Calculated properties

Ra2AgScO4 [P4/mmm] | r2SCAN meta-GGA | average Ag Bader charge 0.30 e | average Ra Bader charge 1.55 e | average Sc Bader charge 2.07 e | average O Bader charge -1.37 e
ScRuGa3 [Pm-3m] | r2SCAN meta-GGA | average Sc Bader charge 1.50 e | average Ru Bader charge -1.09 e | average Ga Bader charge -0.14 e
CuSbTe2 [Pnma] | r2SCAN+rVV10 | average Cu Bader charge 0.20 e | average Sb Bader charge 0.53 e | average Te Bader charge -0.37 e
Ca2PdPtSn4 [Amm2] | r2SCAN meta-GGA | average Ca Bader charge 1.39 e | average Pd Bader charge -1.02 e | average Pt Bader charge -1.47 e | average Sn Bader charge -0.07 e
Zr5In4 [P63/mcm] | r2SCAN meta-GGA | average Zr Bader charge 0.96 e | average In Bader charge -1.20 e
Fe2VSi [Fm-3m] | r2SCAN meta-GGA | average Fe Bader charge -0.38 e | average V Bader charge 1.01 e | average Si Bader charge -0.26 e
Hf3Zr4Co2 [C2/m] | r2SCAN meta-GGA | average Hf Bader charge 0.54 e | average Zr Bader charge 0.60 e | average Co Bader charge -2.01 e
PtIn10S10 [Pbam] | r2SCAN+rVV10 | average Pt Bader charge -1.29 e | average In Bader charge 1.10 e | average S Bader charge -0.97 e
Y10Sb3Te3 [P-62m] | r2SCAN+rVV10 | average Y Bader charge 1.19 e | average Sb Bader charge -2.15 e | average Te Bader charge -1.82 e
RbTaV2O8 [Pnma] | r2SCAN meta-GGA | average Rb Bader charge 0.91 e | average Ta Bader charge 3.10 e | average V Bader charge 2.28 e | average O Bader charge -1.07 e
Ca3Ag(CO3)4 [C2] | r2SCAN meta-GGA | average Ag Bader charge 0.96 e | average Ca Bader charge 1.67 e | average C Bader charge 2.39 e | average O Bader charge -1.29 e
Pb2Al2Si2O9 [Pbcn] | r2SCAN meta-GGA | average Pb Bader charge 1.42 e | average Al Bader charge 2.60 e | average Si Bader charge 3.31 e | average O Bader charge -1.63 e
BaPdAl3 [Cmcm] | r2SCAN meta-GGA | average Ba Bader charge 1.16 e | average Pd Bader charge -2.11 e | average Al Bader charge 0.31 e
YMg3Rh8 [R3m] | r2SCAN meta-GGA | average Y Bader charge 1.73 e | average Mg Bader charge 1.62 e | average Rh Bader charge -0.82 e
Ti3Nb3B4 [Amm2] | r2SCAN meta-GGA | average Ti Bader charge 1.13 e | average Nb Bader charge 0.78 e | average B Bader charge -1.44 e
Sr2Ag3AuAl4 [P-4m2] | r2SCAN meta-GGA | average Sr Bader charge 1.39 e | average Ag Bader charge -1.59 e | average Au Bader charge -1.93 e | average Al Bader charge 0.98 e
Rh5Ir2Pt [I4/mmm] | r2SCAN meta-GGA | average Rh Bader charge 0.10 e | average Ir Bader charge -0.07 e | average Pt Bader charge -0.35 e
Sc4Co5Al [P4/mmm] | r2SCAN meta-GGA | average Sc Bader charge 1.43 e | average Co Bader charge -1.43 e | average Al Bader charge 1.44 e
Hf3MnB7 [Cmcm] | r2SCAN meta-GGA | average Hf Bader charge 1.68 e | average Mn Bader charge 0.63 e | average B Bader charge -0.81 e
Li2B3O4F3 [P212121] | r2SCAN meta-GGA | average Li Bader charge 0.91 e | average B Bader charge 2.46 e | average O Bader charge -1.65 e | average F Bader charge -0.87 e
PON [Cc] | r2SCAN meta-GGA | average P Bader charge 3.82 e | average O Bader charge -1.60 e | average N Bader charge -2.21 e
C18H16B2F8N4 [P-1] | r2SCAN+rVV10 | average C Bader charge 0.27 e | average H Bader charge 0.13 e | average B Bader charge 2.51 e | average N Bader charge -1.27 e | average F Bader charge -0.87 e
NaHgAlCl4 [P21/m] | r2SCAN+rVV10 | average Na Bader charge 0.90 e | average Hg Bader charge 0.03 e | average Al Bader charge 2.46 e | average Cl Bader charge -0.84 e
Ni12PtGa3 [P4/mmm] | r2SCAN meta-GGA | average Ni Bader charge -0.06 e | average Pt Bader charge -0.65 e | average Ga Bader charge 0.44 e